Computed values

tetragonal double perovskite barium yttrium tantalate, F_O center, Wyckoff site 8h, x = 0.24, y = 0.29, z = 0, growth conditions giving the lowest defect formation energy by r²SCAN with HSE06 band edges (remark: further charges may be stable) → energy of defect formation with the Fermi level at the gap centre -0.86 eV